Simulation summary

ZrInCuSe3 (#11) / r2SCAN / selenium 4p occupation number per atom: 4.6 / VBM-referenced center of mass of the occupied Se 4p partial DOS: -3.40 eV
Bi2TmNa3Se6 (#12) / r2SCAN+rVV10 / V/N: 25.7 Å³ per atom
IrPbAg2Cl8 (#10) / r2SCAN+rVV10 / calculated band-gap energy (incl. SOC): 0.00 eV
PtRh2Ru (#139) / HSE06 / calculated electronic band gap: 0.00 eV
TcMnCl6 (#5) / HSE06 / magnitude of the largest Mn magnetic moment within atomic spheres: 4.46 Bohr magnetons / magnitude of the largest Tc magnetic moment within atomic spheres: 2.12 Bohr magnetons
LaCo2Cu (Pmmn) / r2SCAN / shortest Co–Co distance: 2.37 Å / Co–Cu nearest-neighbor distance: 2.42 Å / La–Co nearest-neighbor distance: 2.76 Å
Nb5Rh6Ga (Immm) / r2SCAN / elastic constant C44: 115 GPa / elastic constant C55: 118 GPa / elastic constant C66: 105 GPa
C12H10N2S2Sn (#2) / r2SCAN+rVV10 / V/N: 11.4 Å³ per atom
Ni2LaAsP (#129) / r2SCAN / real part of the relative permittivity at 633 nm: 3.5 / imaginary part of the dielectric function at 633 nm: 14
C5H7N11O6 (#2) / r2SCAN+SOC / spin splitting ΔE_VB: 0.00 meV / valence-band spin-splitting coefficient α: 0.00 eV Å / spin splitting of the conduction band: 0.00 meV / SOC-induced spin-splitting parameter α (conduction band): 0.00 eV Å
VPuO5 (#15) / r2SCAN / electron effective mass along a direction 3° from [001]: 5.4 m₀ / m_n* at 3° to the bc-plane normal: 24 m₀ / electron effective mass along b: 34 m₀
K2Sc2ZrSe6 (C2/m) / r2SCAN+rVV10 / V/N: 27.5 Å³ per atom
AlInAgSe4 (#82) / HSE06 / magnitude of the largest Se magnetic moment within atomic spheres: 0.13 Bohr magnetons / magnitude of the largest Ag magnetic moment within atomic spheres: 0.12 Bohr magnetons
NpNiAg2O6 (#148) / r2SCAN+U / silver site moment: -0.14 Bohr magnetons / nickel site moment: 1.59 Bohr magnetons / neptunium site moment: 0.26 Bohr magnetons / oxygen site moment: -0.11 Bohr magnetons
RbCsAs (#51) / r2SCAN+rVV10 / heat of formation: -0.47 eV atom⁻¹
La8PtIn2 (C2/m) / r2SCAN / colour parameter L*: 83 / CIE 1976 a* coordinate: 1 / CIE 1976 b* coordinate: -1 / chroma C*: 1